Within B3LYP-D4/C-PCM with no outer waters, aqueous [CeCl2(OH)(H2O)5] (dodecahedral, doublet) is found to have a shortest bond length from Ce to Cl of 2.845 Å, a longest bond length from Ce to Cl of 3.020 Å, a bond length from Ce to hydroxide of 2.243 Å, a shortest bond length from Ce to water of 2.618 Å and a longest bond length from Ce to water of 2.674 Å.